TM predicts that the point defect V_Ge^0 (10-fold site) in orthorhombic Ti2SiGe3 (C222, No. 21) (supercell size: 36 atoms, reference: pure elements) (remark: doubtful: it includes the strain energy of another functional's geometry) has a formation energy of 2.27 eV.
MACE-MPA-0 (machine-learned potential) predicts that triclinic Cs2CdGeSO3 (P1, No. 1) has a shear modulus (VRH average) of 13.14 GPa, a Young's modulus (Voigt–Reuss–Hill average) of 34.88 GPa, a maximum phonon frequency at Γ (simulation cell) of 686.1 cm⁻¹, an enthalpy of mixing ΔH_mix from the I-4 end members Cs2CdGeO4 and Cs2CdGeS4 of 19.41 meV per atom, a νH of 0.328 and a longitudinal wave speed cL in a polycrystal of 3.310 km s⁻¹.
r2SCAN predicts that a (010)-oriented orthorhombic Sc5Se4S surface (Immm, No. 71) (8.0 Å thick film) has a work function of 2.84 eV.
Stillinger-Weber (force field) gives monoclinic Hg2Zn2STe3 (Cm, No. 8) a bulk modulus B0 of 54 GPa.
PBEsol predicts that the point defect S_F (6-fold site) in tetragonal Rb3NiF7 (P4/mbm, No. 127) (1/28 substitution) has a total spin moment ms of the cell of 1 Bohr magnetons.
HSE06 gives the (101) surface of Mg5Pt3 (I4/mcm) (4.7 Å film) a work function of 3.68 eV.
r²SCAN+D3(BJ) predicts that a neutral Ag vacancy (site 2 of 2) in LiAg2BiCl6 (R3) (30-atom cell) has a calculated largest spacing between adjacent energy levels near the Fermi level of 3.159 eV and a calculated energy gap between occupied and unoccupied states of 0.000 eV.
MS0 gives tetragonal yttrium platinum borocarbide (I4/mmm, No. 139) a near-Fermi-level density of states (DOS, window half-width ≈ 0.4 eV) of 0.289 states/eV per atom.